Relaxed structures from a DFT study of MoF6 adsorbed on Si0.5Ge0.5(100), with OH on each dimer's Si and H on its Ge, on alternate sides of the row

They can include metastable forms and reference structures, such as a clean host or a free molecule. Learned potentials proposed many of the starting structures, and made any amorphous part.

A slab (F6Ge28H24MoO4Si28), relaxed in r2SCAN+rVV10 with the first 32 atoms held:
91
Lattice="11.0667 0 0 0 11.0667 0 0 0 32" pbc="T T F"
H 3.598 0.842 5.015
H 9.121 0.841 5.006
H 4.704 1.916 5.021
H 10.257 1.954 5.036
H 0.807 3.582 5.037
H 6.372 3.599 5.017
H 1.93 4.685 5.029
H 7.483 4.721 5.046
H 9.133 6.326 5.044
H 3.584 6.371 5
H 4.724 7.489 5.036
H 10.237 7.505 5.044
H 0.831 9.102 5.049
H 6.342 9.119 5.042
H 1.928 10.234 5.017
H 7.467 10.225 5.018
Ge 2.767 0 5.959
Ge 8.3 0 5.959
Si 0 2.767 5.959
Ge 5.533 2.767 5.959
Ge 2.767 5.533 5.959
Si 8.3 5.533 5.959
Si 0 8.3 5.959
Si 5.533 8.3 5.959
Si 1.383 1.383 7.343
Ge 6.917 1.383 7.343
Si 4.15 4.15 7.343
Ge 9.683 4.15 7.343
Si 1.383 6.917 7.343
Si 6.917 6.917 7.343
Ge 4.15 9.683 7.343
Ge 9.683 9.683 7.343
Si 2.72 2.808 8.678
Si 0.043 5.517 8.712
Ge 5.541 5.53 8.726
Ge 2.758 8.275 8.75
Si 8.257 8.301 8.694
Si 5.547 11.045 8.723
Ge 0 0.046 8.764
Ge 8.334 2.743 8.796
Ge 4.112 1.383 9.984
Ge 9.654 6.898 10.001
Si 1.359 4.129 10.132
Si 6.941 4.165 10.074
Si 1.4 9.702 10.056
Si 9.717 1.4 10.229
Ge 4.174 6.919 10.222
Ge 6.905 9.664 10.171
Ge 5.533 2.77 11.366
Si 8.279 5.543 11.401
Ge 11.053 8.329 11.366
Si 2.769 11.055 11.369
Si 0.028 2.772 11.6
Ge 2.727 5.492 11.614
Ge 8.341 11.06 11.644
Si 5.551 8.298 11.665
Si 1.453 1.293 12.827
Si 4.082 9.761 12.841
Ge 6.83 1.436 12.929
Ge 4.22 4.079 12.933
Ge 9.636 4.24 12.897
Si 6.994 6.843 12.898
Ge 1.294 6.99 12.912
Si 9.774 9.606 12.915
Si 4.995 0.442 14.129
Ge 3.262 2.183 14.144
Ge 2.26 8.879 14.138
Si 0.49 10.598 14.092
Ge 7.747 3.329 14.189
Si 6.007 5.086 14.168
Si 10.574 6.056 14.192
Ge 8.82 7.79 14.166
H 2.833 2.533 15.578
H 8.161 2.888 15.6
O 5.344 5.48 15.612
O 0.156 5.658 15.637
H 8.392 8.238 15.566
H 2.665 8.517 15.572
O 5.362 10.934 15.633
O 11.03 11.03 15.598
H 0.591 0.358 16.208
F 8.257 5.565 16.243
H 5.793 0.457 16.257
H 5.854 5.894 16.32
H 10.706 5.274 16.357
F 9.97 4.739 18.008
F 7.505 3.851 18.053
Mo 8.269 5.519 18.141
F 6.563 6.283 18.078
F 9.043 7.179 18.132
F 8.287 5.478 19.981

A slab (F6Ge28H24MoO4Si28), relaxed in r2SCAN+rVV10 with the first 32 atoms held:
91
Lattice="11.0667 0 0 0 11.0667 0 0 0 32" pbc="T T F"
H 3.598 0.842 5.015
H 9.121 0.841 5.006
H 4.704 1.916 5.021
H 10.257 1.954 5.036
H 0.807 3.582 5.037
H 6.372 3.599 5.017
H 1.93 4.685 5.029
H 7.483 4.721 5.046
H 9.133 6.326 5.044
H 3.584 6.371 5
H 4.724 7.489 5.036
H 10.237 7.505 5.044
H 0.831 9.102 5.049
H 6.342 9.119 5.042
H 1.928 10.234 5.017
H 7.467 10.225 5.018
Ge 2.767 0 5.959
Ge 8.3 0 5.959
Si 0 2.767 5.959
Ge 5.533 2.767 5.959
Ge 2.767 5.533 5.959
Si 8.3 5.533 5.959
Si 0 8.3 5.959
Si 5.533 8.3 5.959
Si 1.383 1.383 7.343
Ge 6.917 1.383 7.343
Si 4.15 4.15 7.343
Ge 9.683 4.15 7.343
Si 1.383 6.917 7.343
Si 6.917 6.917 7.343
Ge 4.15 9.683 7.343
Ge 9.683 9.683 7.343
Si 2.727 2.807 8.679
Si 0.05 5.516 8.711
Ge 5.537 5.527 8.727
Ge 2.755 8.273 8.749
Si 8.257 8.307 8.692
Si 5.546 11.053 8.726
Ge 11.065 0.043 8.765
Ge 8.331 2.74 8.795
Ge 4.12 1.394 10
Ge 9.665 6.906 9.988
Si 1.371 4.13 10.133
Si 6.932 4.156 10.073
Si 1.396 9.697 10.057
Si 9.713 1.395 10.228
Ge 4.164 6.91 10.221
Ge 6.907 9.673 10.17
Ge 5.536 2.777 11.408
Si 8.285 5.544 11.363
Ge 11.054 8.324 11.38
Si 2.767 11.054 11.361
Si 0.037 2.765 11.583
Ge 2.735 5.478 11.639
Si 5.539 8.304 11.642
Ge 8.336 0.001 11.66
Si 1.451 1.287 12.818
Ge 9.641 4.238 12.848
Si 6.989 6.844 12.838
Si 4.082 9.765 12.826
Ge 1.298 6.984 12.935
Si 9.77 9.607 12.926
Ge 6.83 1.434 12.977
Ge 4.224 4.079 12.999
Ge 8.784 7.783 14.137
Ge 2.27 8.885 14.138
Si 0.495 10.597 14.096
Si 4.99 0.412 14.166
Ge 3.249 2.155 14.166
Ge 7.779 3.349 14.183
Si 6.063 5.124 14.169
Si 10.53 6.057 14.159
H 2.754 2.503 15.577
H 8.266 2.999 15.597
O 5.745 5.806 15.623
H 8.354 8.155 15.56
H 2.681 8.53 15.572
O 5.331 10.798 15.614
O 11.057 11.031 15.608
O 11.028 5.64 15.675
H 0.632 0.35 16.211
F 5.515 2.768 16.158
H 5.732 0.229 16.338
H 5.321 5.316 16.339
H 10.365 5.399 16.328
F 6.22 1.039 17.973
F 3.815 2.058 18.006
F 7.198 3.482 18.018
F 4.795 4.502 17.962
Mo 5.506 2.77 18.057
F 5.496 2.773 19.898

A slab (F6Ge28H24MoO4Si28), relaxed in r2SCAN+rVV10 with the first 32 atoms held:
91
Lattice="11.0667 0 0 0 11.0667 0 0 0 32" pbc="T T F"
H 3.598 0.842 5.015
H 9.121 0.841 5.006
H 4.704 1.916 5.021
H 10.257 1.954 5.036
H 0.807 3.582 5.037
H 6.372 3.599 5.017
H 1.93 4.685 5.029
H 7.483 4.721 5.046
H 9.133 6.326 5.044
H 3.584 6.371 5
H 4.724 7.489 5.036
H 10.237 7.505 5.044
H 0.831 9.102 5.049
H 6.342 9.119 5.042
H 1.928 10.234 5.017
H 7.467 10.225 5.018
Ge 2.767 0 5.959
Ge 8.3 0 5.959
Si 0 2.767 5.959
Ge 5.533 2.767 5.959
Ge 2.767 5.533 5.959
Si 8.3 5.533 5.959
Si 0 8.3 5.959
Si 5.533 8.3 5.959
Si 1.383 1.383 7.343
Ge 6.917 1.383 7.343
Si 4.15 4.15 7.343
Ge 9.683 4.15 7.343
Si 1.383 6.917 7.343
Si 6.917 6.917 7.343
Ge 4.15 9.683 7.343
Ge 9.683 9.683 7.343
Si 2.724 2.81 8.677
Si 0.047 5.52 8.712
Ge 5.532 5.532 8.724
Si 8.26 8.304 8.694
Si 5.551 11.048 8.723
Ge 0.001 0.038 8.766
Ge 8.333 2.737 8.794
Ge 2.752 8.276 8.75
Ge 4.12 1.391 9.985
Ge 9.667 6.91 10
Si 1.37 4.137 10.132
Si 6.931 4.16 10.06
Si 1.393 9.692 10.069
Si 9.715 1.389 10.227
Ge 4.16 6.916 10.222
Ge 6.912 9.668 10.171
Ge 5.534 2.778 11.382
Si 8.274 5.544 11.36
Ge 11.054 8.322 11.409
Si 2.771 11.06 11.354
Si 0.038 2.765 11.574
Ge 2.722 5.498 11.644
Si 5.541 8.303 11.647
Ge 8.35 11.05 11.663
Si 1.457 1.294 12.807
Ge 9.64 4.237 12.83
Si 4.08 9.769 12.825
Ge 6.832 1.431 12.941
Si 6.988 6.842 12.852
Ge 4.222 4.084 12.967
Ge 1.285 6.982 12.981
Si 9.781 9.607 12.965
Si 4.987 0.439 14.131
Si 0.51 10.64 14.13
Ge 3.249 2.175 14.153
Ge 7.796 3.322 14.164
Si 6.081 5.069 14.15
Si 10.508 6.009 14.199
Ge 8.789 7.767 14.163
Ge 2.268 8.905 14.156
O 0.133 0.242 15.575
H 2.811 2.517 15.583
H 8.21 2.977 15.601
O 10.855 5.331 15.641
H 8.312 8.136 15.572
H 2.743 8.563 15.575
O 5.349 10.898 15.622
O 5.798 5.43 15.736
H 5.21 6.159 15.953
F 0.02 8.305 16.238
H 5.692 0.425 16.295
H 0.332 10.868 16.411
H 10.721 5.795 16.479
F 1.804 7.737 18.034
F 0.684 10.111 18.021
F 10.537 6.558 18.112
Mo 0.074 8.337 18.133
F 9.41 8.939 18.12
F 0.122 8.367 19.973

A slab (F6Ge28H24MoO4Si28), relaxed in r2SCAN+rVV10 with the first 32 atoms held:
91
Lattice="11.0667 0 0 0 11.0667 0 0 0 32" pbc="T T F"
H 3.598 0.842 5.015
H 9.121 0.841 5.006
H 4.704 1.916 5.021
H 10.257 1.954 5.036
H 0.807 3.582 5.037
H 6.372 3.599 5.017
H 1.93 4.685 5.029
H 7.483 4.721 5.046
H 9.133 6.326 5.044
H 3.584 6.371 5
H 4.724 7.489 5.036
H 10.237 7.505 5.044
H 0.831 9.102 5.049
H 6.342 9.119 5.042
H 1.928 10.234 5.017
H 7.467 10.225 5.018
Ge 2.767 0 5.959
Ge 8.3 0 5.959
Si 0 2.767 5.959
Ge 5.533 2.767 5.959
Ge 2.767 5.533 5.959
Si 8.3 5.533 5.959
Si 0 8.3 5.959
Si 5.533 8.3 5.959
Si 1.383 1.383 7.343
Ge 6.917 1.383 7.343
Si 4.15 4.15 7.343
Ge 9.683 4.15 7.343
Si 1.383 6.917 7.343
Si 6.917 6.917 7.343
Ge 4.15 9.683 7.343
Ge 9.683 9.683 7.343
Si 5.541 0.001 8.71
Si 2.745 2.798 8.674
Si 0.033 5.519 8.701
Ge 5.53 5.536 8.725
Ge 2.749 8.282 8.739
Si 8.269 8.28 8.687
Ge 0.001 0.042 8.765
Ge 8.335 2.737 8.789
Ge 4.142 1.405 10.034
Ge 9.649 6.877 10.035
Si 1.368 4.127 10.084
Si 6.935 4.162 10.062
Si 1.399 9.7 10.067
Ge 6.906 9.668 10.107
Si 9.717 1.398 10.231
Ge 4.153 6.925 10.218
Ge 5.567 2.823 11.438
Si 8.235 5.511 11.424
Ge 11.052 8.321 11.381
Si 2.77 11.063 11.375
Si 0.07 2.776 11.544
Ge 2.683 5.492 11.573
Si 5.533 8.359 11.587
Ge 8.33 11.018 11.592
Si 1.444 1.287 12.831
Si 6.968 6.94 12.815
Si 4.084 9.772 12.844
Ge 6.805 1.347 12.935
Ge 4.138 4.104 12.94
Ge 9.713 4.26 12.863
Ge 1.287 6.977 12.939
Si 9.772 9.609 12.919
Ge 8.636 2.446 14.081
Si 5.589 5.575 14.126
Ge 8.783 7.803 14.145
Ge 2.287 8.854 14.125
Si 0.518 10.561 14.09
Si 4.961 0.436 14.17
Ge 3.236 2.185 14.156
Si 10.54 6.083 14.203
H 9.712 1.387 14.35
F 6.671 4.478 14.793
O 4.952 6.384 15.37
H 2.809 2.531 15.591
H 8.339 8.183 15.56
H 2.676 8.524 15.569
O 0.064 10.914 15.642
O 10.995 5.68 15.724
O 5.311 10.98 15.688
F 8.346 2.73 15.916
H 4.882 5.963 16.25
H 0.747 0.095 16.27
H 5.587 0.607 16.3
H 10.264 5.474 16.324
F 5.824 2.672 16.387
F 8.35 5.267 16.56
Mo 6.994 4.016 16.948
F 5.413 4.901 17.586
F 7.681 3.941 18.664

A slab (F6Ge28H24MoO4Si28), relaxed in r2SCAN+rVV10 with the first 32 atoms held:
91
Lattice="11.0667 0 0 0 11.0667 0 0 0 32" pbc="T T F"
H 3.598 0.842 5.015
H 9.121 0.841 5.006
H 4.704 1.916 5.021
H 10.257 1.954 5.036
H 0.807 3.582 5.037
H 6.372 3.599 5.017
H 1.93 4.685 5.029
H 7.483 4.721 5.046
H 9.133 6.326 5.044
H 3.584 6.371 5
H 4.724 7.489 5.036
H 10.237 7.505 5.044
H 0.831 9.102 5.049
H 6.342 9.119 5.042
H 1.928 10.234 5.017
H 7.467 10.225 5.018
Ge 2.767 0 5.959
Ge 8.3 0 5.959
Si 0 2.767 5.959
Ge 5.533 2.767 5.959
Ge 2.767 5.533 5.959
Si 8.3 5.533 5.959
Si 0 8.3 5.959
Si 5.533 8.3 5.959
Si 1.383 1.383 7.343
Ge 6.917 1.383 7.343
Si 4.15 4.15 7.343
Ge 9.683 4.15 7.343
Si 1.383 6.917 7.343
Si 6.917 6.917 7.343
Ge 4.15 9.683 7.343
Ge 9.683 9.683 7.343
Si 2.734 2.785 8.674
Si 0.041 5.535 8.7
Ge 5.532 5.536 8.718
Ge 2.757 8.274 8.749
Si 8.273 8.298 8.692
Si 5.536 11.053 8.721
Ge 0.002 0.04 8.764
Ge 8.33 2.74 8.786
Ge 4.101 1.361 10.033
Ge 9.686 6.926 10.031
Si 1.369 4.134 10.075
Si 6.93 4.166 10.053
Si 1.401 9.698 10.068
Ge 6.906 9.665 10.14
Si 9.712 1.393 10.219
Ge 4.168 6.919 10.227
Ge 5.532 2.785 11.372
Si 8.267 5.554 11.358
Ge 0.026 8.357 11.445
Si 2.735 11.022 11.433
Si 0.028 2.813 11.514
Ge 2.728 5.453 11.578
Si 5.556 8.318 11.631
Ge 8.32 11.05 11.614
Si 1.44 1.395 12.781
Ge 9.619 4.229 12.818
Ge 6.831 1.435 12.914
Si 6.982 6.844 12.853
Ge 1.286 6.894 12.932
Si 9.723 9.61 12.942
Si 4.117 9.756 12.887
Ge 4.221 4.084 12.961
Si 0.054 0.035 14.093
Ge 7.783 3.309 14.144
Si 6.067 5.066 14.129
Si 5.035 0.471 14.155
Ge 3.259 2.185 14.157
Si 10.515 5.98 14.168
Ge 8.796 7.75 14.153
Ge 2.935 8.142 14.22
H 4.002 7.128 14.687
F 1.251 10.287 14.905
O 10.2 0.809 15.19
O 5.623 0.125 15.648
H 2.803 2.533 15.582
H 8.192 2.984 15.586
O 10.856 5.353 15.646
H 8.349 8.116 15.574
O 5.61 5.44 15.674
H 10.585 1.478 15.765
H 0.479 5.814 16.145
F 0.144 8.339 16.098
H 6.292 5.718 16.292
H 5 10.775 16.256
F 1.977 6.845 16.485
F 3.332 9.949 16.461
Mo 1.883 8.752 16.624
F 1.038 10.218 17.4
F 2.667 8.315 18.218

A slab (F6Ge28H24MoO4Si28, net moment 1 μB), relaxed in r2SCAN+rVV10 with the first 32 atoms held:
91
Lattice="11.0667 0 0 0 11.0667 0 0 0 32" pbc="T T F"
H 3.598 0.842 5.015
H 9.121 0.841 5.006
H 4.704 1.916 5.021
H 10.257 1.954 5.036
H 0.807 3.582 5.037
H 6.372 3.599 5.017
H 1.93 4.685 5.029
H 7.483 4.721 5.046
H 9.133 6.326 5.044
H 3.584 6.371 5
H 4.724 7.489 5.036
H 10.237 7.505 5.044
H 0.831 9.102 5.049
H 6.342 9.119 5.042
H 1.928 10.234 5.017
H 7.467 10.225 5.018
Ge 2.767 0 5.959
Ge 8.3 0 5.959
Si 0 2.767 5.959
Ge 5.533 2.767 5.959
Ge 2.767 5.533 5.959
Si 8.3 5.533 5.959
Si 0 8.3 5.959
Si 5.533 8.3 5.959
Si 1.383 1.383 7.343
Ge 6.917 1.383 7.343
Si 4.15 4.15 7.343
Ge 9.683 4.15 7.343
Si 1.383 6.917 7.343
Si 6.917 6.917 7.343
Ge 4.15 9.683 7.343
Ge 9.683 9.683 7.343
Si 2.728 2.806 8.68
Si 0.051 5.516 8.713
Ge 5.537 5.528 8.728
Si 8.257 8.306 8.692
Si 5.546 11.053 8.728
Ge 11.065 0.043 8.766
Ge 8.33 2.741 8.797
Ge 2.754 8.273 8.752
Ge 4.121 1.394 10.001
Ge 9.664 6.906 9.989
Si 1.373 4.129 10.132
Si 6.931 4.157 10.074
Si 1.397 9.699 10.059
Si 9.712 1.397 10.228
Ge 4.163 6.912 10.222
Ge 6.908 9.671 10.17
Ge 5.535 2.779 11.41
Si 8.284 5.545 11.365
Ge 11.053 8.325 11.38
Si 2.768 11.055 11.364
Si 0.039 2.766 11.591
Ge 2.739 5.474 11.65
Ge 8.334 0.003 11.669
Si 5.54 8.303 11.652
Si 1.456 1.289 12.822
Ge 9.636 4.234 12.848
Si 6.987 6.839 12.845
Si 4.085 9.769 12.83
Ge 1.295 6.982 12.933
Si 9.772 9.607 12.929
Ge 6.826 1.437 12.977
Ge 4.228 4.076 13.009
Ge 8.779 7.787 14.146
Ge 2.269 8.886 14.147
Si 0.497 10.599 14.105
Si 4.984 0.418 14.193
Ge 3.246 2.158 14.183
Ge 7.777 3.348 14.203
Si 6.066 5.123 14.196
Si 10.521 6.06 14.171
H 2.735 2.517 15.581
H 8.285 2.98 15.6
O 5.74 5.825 15.627
H 8.347 8.163 15.566
H 2.683 8.525 15.577
O 5.343 10.789 15.617
O 11.048 11.036 15.609
O 11.028 5.637 15.677
F 5.517 2.786 16.04
H 0.612 0.34 16.232
H 5.7 0.212 16.38
H 5.385 5.338 16.39
H 10.38 5.455 16.363
F 6.234 1.006 17.839
F 3.794 2.075 17.872
F 7.228 3.423 17.894
F 4.893 4.55 17.888
Mo 5.509 2.757 17.969
F 5.398 2.697 19.807

A slab (F6Ge28H24MoO4Si28), relaxed in r2SCAN+rVV10 with the first 32 atoms held:
91
Lattice="11.0667 0 0 0 11.0667 0 0 0 32" pbc="T T F"
H 3.598 0.842 5.015
H 9.121 0.841 5.006
H 4.704 1.916 5.021
H 10.257 1.954 5.036
H 0.807 3.582 5.037
H 6.372 3.599 5.017
H 1.93 4.685 5.029
H 7.483 4.721 5.046
H 9.133 6.326 5.044
H 3.584 6.371 5
H 4.724 7.489 5.036
H 10.237 7.505 5.044
H 0.831 9.102 5.049
H 6.342 9.119 5.042
H 1.928 10.234 5.017
H 7.467 10.225 5.018
Ge 2.767 0 5.959
Ge 8.3 0 5.959
Si 0 2.767 5.959
Ge 5.533 2.767 5.959
Ge 2.767 5.533 5.959
Si 8.3 5.533 5.959
Si 0 8.3 5.959
Si 5.533 8.3 5.959
Si 1.383 1.383 7.343
Ge 6.917 1.383 7.343
Si 4.15 4.15 7.343
Ge 9.683 4.15 7.343
Si 1.383 6.917 7.343
Si 6.917 6.917 7.343
Ge 4.15 9.683 7.343
Ge 9.683 9.683 7.343
Si 2.719 2.807 8.674
Si 0.045 5.515 8.709
Ge 5.536 5.532 8.724
Si 8.257 8.306 8.689
Si 5.548 11.051 8.719
Ge 0.007 0.038 8.768
Ge 8.335 2.739 8.798
Ge 2.754 8.276 8.752
Ge 4.112 1.388 9.982
Ge 9.662 6.908 9.988
Si 1.354 4.119 10.131
Si 6.937 4.167 10.066
Si 1.403 9.697 10.076
Si 9.724 1.392 10.231
Ge 4.164 6.915 10.224
Ge 6.912 9.677 10.164
Ge 5.523 2.784 11.366
Si 8.285 5.55 11.37
Ge 11.044 8.325 11.386
Si 2.78 11.062 11.377
Si 0.034 2.756 11.606
Ge 2.715 5.477 11.613
Si 5.547 8.316 11.638
Ge 8.351 11.061 11.653
Si 1.471 1.291 12.85
Si 6.994 6.866 12.841
Si 4.114 9.781 12.847
Ge 6.832 1.446 12.912
Ge 9.63 4.234 12.865
Ge 1.272 6.954 12.925
Si 9.763 9.6 12.949
Ge 4.198 4.073 12.953
Ge 7.714 3.369 14.124
Si 6.023 5.129 14.101
Ge 2.303 8.829 14.103
Si 0.554 10.547 14.054
Si 5.044 0.455 14.157
Ge 3.272 2.162 14.187
Si 10.539 6.013 14.202
Ge 8.8 7.764 14.165
F 10.593 2.107 15.019
F 8.859 0.509 15.61
H 2.834 2.529 15.61
H 8.013 3.07 15.594
O 5.688 5.716 15.607
H 8.351 8.159 15.577
H 2.658 8.522 15.566
O 11.029 5.601 15.702
O 0.307 10.932 15.689
O 5.49 11.059 15.672
H 6.405 0.135 15.94
H 10.683 4.807 16.142
H 5.385 5.109 16.287
H 0.43 10.238 16.349
Mo 10.063 1.464 16.722
F 10.035 3.343 17.007
F 0.698 1.695 17.414
F 8.536 1.745 17.725
F 10.148 11.014 17.817
